dried a-SiO₂ with strained, exposed Si atoms and 1.4 free OH groups per nm², O atom (in C5H9O2; bonded to C; accepting an H bond from O) of reacted tBuCOOH (split into C5H9O2 (on Si) and H (on O)), adsorbed at an areal density of 0.69/nm²
functional: r²SCAN ΔSCF on r²SCAN+rVV10 geometries
remark: its lab check passed, but had no case like this; one small patch, and a learned potential made the glass; the surface is metastable, as it has a lower form; other products may be lower
binding energy Eb of the oxygen 1s level with respect to the vacuum level of the surface without adsorbates (calibrated to one measured line): 538.03 eV
O 1s binding energy shift relative to the substrate peak: -0.14 eV
initial-state term of ΔEB(O 1s) relative to the substrate line: -0.01 eV
screening component of the substrate-referenced oxygen 1s binding-energy shift: -0.13 eV

Si(100)-(2×1) slab with one OH at the same end of every dimer in a row and one H at the opposite end, O atom (in C5H8O2; bonded to C, and to Si of the surface; accepting an H bond from O) of reacted acetylacetone (enol) (inserted into a surface Si-Si bond), adsorbed at an areal density of 0.85/nm²
functional: PBEsol ΔSCF on r²SCAN+rVV10 geometries
remark: other products may be lower
binding energy Eb of the oxygen 1s level with respect to the vacuum level of the surface without adsorbates (calibrated to one measured line): 536.43 eV

hydroxyl-covered (0001) face of alpha-Al₂O₃ bearing 15.3 bridged OH groups per square nanometre, surface O atom (bonded to H and 2 Al, and to Zr of the adsorbate; donating an H bond to O; 0.1 Å above the adsorbate-free surface's top heavy atom) beside intact adsorbed Zr(NMe2)4, adsorbed at an areal density of 0.73/nm²
functional: HSE06 ΔSCF on r²SCAN+rVV10 geometries
remark: its lab check passed, but had no case like this
binding energy Eb of the oxygen 1s level with respect to the vacuum level of the surface without adsorbates (calibrated to one measured line): 535.68 eV
O 1s binding energy shift relative to the substrate peak: 1.52 eV

bare Ru(0001), O atom (bonded to C and Hf, and to Ru of the surface; one of 3 alike) of intact adsorbed Hf(OMe)4, coverage 0.99 per nm²
functional: r²SCAN ΔSCF on r²SCAN+rVV10 geometries
remark: its lab check passed, but had no case like this
O 1s BE (vs. EF, one-point calibration to experiment): 531.11 eV

a-HfO₂ with OH coverage of 6.7 nm⁻², surface O atom (bonded to H and Hf, and to Mo of the adsorbate; 0.1 Å below the adsorbate-free surface's top heavy atom) beside intact adsorbed MoO2Cl2, adsorbed at an areal density of 0.84/nm²
functional: r²SCAN ΔSCF on r²SCAN+rVV10 geometries
remark: its lab check passed, but had no case like this; one small patch, and a learned potential made the glass
binding energy Eb of the oxygen 1s level with respect to the vacuum level of the surface without adsorbates (calibrated to one measured line): 536.17 eV
O 1s binding energy shift relative to the substrate peak: 1.82 eV
initial-state term of ΔEB(O 1s) relative to the substrate line: 0.73 eV
screening component of the substrate-referenced oxygen 1s binding-energy shift: 1.09 eV

bare C54-phase TiSi₂(001), O atom (bonded to H and C, and to Ti of the surface) of intact adsorbed iPrOH, adsorbed at an areal density of 0.64/nm²
functional: RPBE ΔSCF on r²SCAN+rVV10 geometries
remark: its lab check passed, but had no case like this; the thin slab distorts; the surface is metastable, as it has a lower form
O 1s BE (vs. EF, one-point calibration to experiment): 534.00 eV

OH-terminated m-ZrO₂(1̄11) (4.5 bridging OH nm⁻²), O atom (in C5H9O2; bonded to C, and to Zr of the surface; accepting an H bond from O; one of 2 alike) of reacted tBuCOOH (split into C5H9O2 (on Zr) and H (on O)), adsorbed at an areal density of 0.75/nm²
functional: PBEsol ΔSCF on r²SCAN+rVV10 geometries
remark: its lab check passed, but had no case like this; other products may be lower
binding energy Eb of the oxygen 1s level with respect to the vacuum level of the surface without adsorbates (calibrated to one measured line): 536.56 eV
O 1s binding energy shift relative to the substrate peak: 1.73 eV

a-InGaZnO₄ with OH coverage of 6.9 nm⁻², surface O atom (bonded to 2 Zn, and to B of the adsorbate; accepting an H bond from O; 1.2 Å below the adsorbate-free surface's top heavy atom) beside intact adsorbed BCl3, adsorbed at an areal density of 0.86/nm²
functional: HSE06 ΔSCF on r²SCAN+rVV10 geometries
remark: its lab check passed, but had no case like this; one small patch, and a learned potential made the glass; the surface is metastable, as it has a lower form; a bond of the surface opens
binding energy Eb of the oxygen 1s level with respect to the vacuum level of the surface without adsorbates (calibrated to one measured line): 535.98 eV
O 1s binding energy shift relative to the substrate peak: 1.45 eV

gaseous acetylacetone (enol) (Hacac), O atom (bonded to H and C; donating an H bond to O), free molecule
functional: r²SCAN ΔSCF on r²SCAN+rVV10 geometries
EB(O 1s) (E_vac = 0, calibrated to one experimental line): 538.69 eV
O 1s chemical shift referenced to the oxygen atom bonded to 2 H in the free H₂O molecule: -1.21 eV
initial-state contribution to the O 1s core-level shift relative to O bonded to 2 H in gas-phase H₂O: 0.65 eV
final-state contribution to the O 1s core-level shift relative to O bonded to 2 H in gas-phase H₂O: -1.86 eV

adsorbate-free Cu (111) facet, O atom (in OH; bonded to H, and to 3 Cu of the surface) of reacted H2O2 (split into 2 × OH (on Cu)), adsorbed at an areal density of 1.14/nm²
functional: PBEsol ΔSCF on r²SCAN+rVV10 geometries
remark: other products may be lower
O 1s BE (vs. EF, one-point calibration to experiment): 531.29 eV

amorphous SiO₂ layer between (001)-oriented TiN electrodes with an additional 1.7 oxygen atoms per square nanometre, O atom (bonded to 2 Si at 1.62 to 1.71 Å with an angle of 96°; 2.5 Å from the defect's centre; 3.8 Å into the amorphous SiO2 from the electrode's outer plane) at interstitial H (2.0 Å into the amorphous SiO2 from the electrode's outer plane) in a stack
functional: PBEsol ΔSCF on r²SCAN geometries
remark: atoms' shifts narrowly missed their lab check; one small model of the interface; the oxide's binding energies are probably too high
O 1s BE (vs. EF, calibrated to one measured line): 531.43 eV

TiN(111) with a mixed O/OH termination (O:OH = 2:1) filling all sites of the next N layer, surface O atom (bonded to 3 Ti, and to Hf of the adsorbate; 0.2 Å above the adsorbate-free surface's top heavy atom) beside intact adsorbed HfI4, adsorbed at an areal density of 1.08/nm²
functional: PBEsol ΔSCF on r²SCAN+rVV10 geometries
remark: its lab check passed, but had no case like this; an idealized termination
O 1s BE (vs. EF, one-point calibration to experiment): 531.42 eV

bare Mo(110), O atom (in C8H10O2Ru; bonded to C, and to 2 Mo of the surface; one of 2 alike) of the adsorbed product of the step Ru(dmbd)(CO)3 → Ru(dmbd)(CO)2* + CO* (dmbd = 2,3-dimethylbutadiene), coverage 0.89 per nm²
functional: RPBE ΔSCF on r²SCAN+rVV10 geometries
remark: its lab check passed, but had no case like this; the product may have lower forms
O 1s BE (vs. EF, one-point calibration to experiment): 531.29 eV

(0001)-oriented wurtzite-phase ZnO, surface-hydroxylated to 5.6 bridging OH groups/nm², O atom (in CH4InO; bonded to H and In, and to Zn of the surface) of the adsorbed product of the step O-InMe2* + H2O → O-InMe(OH)* + CH4 (earlier: InMe3 binds at O-H and loses Me as CH4), adsorbed at an areal density of 0.92/nm²
functional: r²SCAN ΔSCF on r²SCAN+rVV10 geometries
remark: its lab check passed, but had no case like this; the slab has an unscreened polarization field; the slab's own field lowers the top's lines by roughly 0.2 eV against the substrate's; the product may have lower forms
binding energy Eb of the oxygen 1s level with respect to the vacuum level of the surface without adsorbates (calibrated to one measured line): 534.72 eV
O 1s binding energy shift relative to the substrate peak: 1.45 eV
initial-state term of ΔEB(O 1s) relative to the substrate line: 0.41 eV

hydroxylated β-Ga2O3(010), with 5.8 terminal OH and 5.8 bridging OH per nm², surface O atom (bonded to 2 Ga, and to Ga of the adsorbate; 1.7 Å below the adsorbate-free surface's top heavy atom; one of 2 alike) beside the adsorbed product of the step (O)2GaEt* + H2O → (O)2Ga(OH)* + C2H6 (earlier: GaEt3 binds at O-H and loses Et as C2H6, then the grafted group loses Et as C2H6 to another O-H), coverage 0.73 per nm²
functional: PBEsol ΔSCF on r²SCAN+rVV10 geometries
remark: its lab check passed, but had no case like this; the product may have lower forms
binding energy Eb of the oxygen 1s level with respect to the vacuum level of the surface without adsorbates (calibrated to one measured line): 535.74 eV
O 1s binding energy shift relative to the substrate peak: -0.03 eV

adsorbate-free W (110) facet, O atom (bonded to 3 W of the surface) of adsorbed atomic O, adsorbed at an areal density of 0.88/nm²
functional: PBEsol ΔSCF on r²SCAN+rVV10 geometries
remark: its lab check passed, but had no case like this
O 1s BE (vs. EF, one-point calibration to experiment): 530.80 eV

hydroxylated MgO(111) surface with 13.1 bridging OH groups per nm², O atom (in ClMoO2; bonded to Mo; accepting an H bond from O; one of 2 alike) of the adsorbed product of the step O-H* + MoO2Cl2 → O-MoO2Cl* + HCl, adsorbed at an areal density of 1.09/nm²
functional: r²SCAN ΔSCF on r²SCAN+rVV10 geometries
remark: its lab check passed, but had no case like this; the product may have lower forms; less sure, as electrons probably drifted into a level that the hole pulls down
binding energy Eb of the oxygen 1s level with respect to the vacuum level of the surface without adsorbates (calibrated to one measured line): 533.29 eV
O 1s binding energy shift relative to the substrate peak: 1.06 eV
screening component of the substrate-referenced oxygen 1s binding-energy shift: -0.99 eV

a-ZrO₂ between two TiN(001) contacts, O atom (bonded to 1 Ti at 2.07 Å and 3 Zr at 2.11 to 2.16 Å; 2.0 Å into the amorphous ZrO2 from the electrode's outer plane) in a stack
functional: LAK ΔSCF on r²SCAN geometries
remark: atoms' shifts narrowly missed their lab check; one small model of the interface; the stack has a lower, rebuilt form; the oxide's binding energies are probably too high
O 1s BE (vs. EF, calibrated to one measured line): 531.05 eV

monoclinic HfO2(010) between TiN(001) electrodes with 3.7 more O per nm², O atom (bonded to 4 Hf at 2.15 to 2.40 Å; 4.3 Å into the monoclinic HfO2(010) from the electrode's outer plane) in a stack
functional: PBEsol ΔSCF on r²SCAN geometries
remark: atoms' shifts narrowly missed their lab check; one small model of the interface; the oxide's binding energies are probably too high
O 1s BE (vs. EF, calibrated to one measured line): 531.15 eV

uncovered (111) face of In₂O₃ in its bixbyite form, surface O atom (bonded to 3 In; 0.4 Å below the surface's top heavy atom; one of 3 alike)
functional: HSE06 ΔSCF on r²SCAN+rVV10 geometries
EB(O 1s) (E_vac = 0, calibrated to one experimental line): 534.45 eV
O 1s binding energy shift relative to the substrate peak: -0.45 eV